First-principles data

We ran HSE on near-interfacial oxygen vacancy in the SiO<sub>2</sub>/Si(001) system (5.9 Å into the amorphous SiO2 from interface 1, total charge +1, reaction: Si-H-Si → Si-Si + H on a nearby anion) (remark: one path at one site in one model; not checked against measurements) and found that its forward activation energy is 2.19 eV, its back-reaction barrier, E<sub>b</sub>,rev is 1.80 eV and its energy change of the reaction (products minus reactants) is 0.38 eV.
We ran HISS on a regular Si-N bond near the interface of nitrided SiO<sub>2</sub> on the polar faces of 4H-SiC (1.2 Å into the 4H-SiC from interface 2, the C face, (000-1), of 4H-SiC against nitrided SiO2, total charge 0, reaction: Si-N + H2 → Si-H + H-N) (remark: one path at one site in one model; not checked against measurements) and found that its forward activation energy is 1.87 eV, its back-reaction barrier, E<sub>b</sub>,rev is 0.95 eV and its energy change of the reaction (products minus reactants) is 0.92 eV.
When an unsaturated bond on a Si atom bonded to three other Si atoms, close to the interface of HfO<sub>2</sub> on Si(001) (0.7 Å into the Si from interface 2, the lower (001) face of Si against HfO2, total charge 0, reaction: Si-H + NH3 → Si-NH2 + H2) is calculated with HISS (remark: one path at one site in one model; an end point may not be fully relaxed; more than one step, with one saddle converged; not checked against measurements), the forward activation energy is 1.20 eV.
We ran HSE on a near-interface Ga dangling bond with three As back-bonds at Al<sub>2</sub>O<sub>3</sub>/In<sub>0.5</sub>Ga<sub>0.5</sub>As(110) (1.2 Å into the In0.5Ga0.5As from interface 1, the upper (110) face of In0.5Ga0.5As against Al2O3, total charge 0, reaction: Ga-H → bare Ga + H on a nearby anion) (remark: one path at one site in one model; not checked against measurements) and found that its forward activation energy is 2.51 eV, its back-reaction barrier, E<sub>b</sub>,rev is 0.93 eV and its energy change of the reaction (products minus reactants) is 1.59 eV.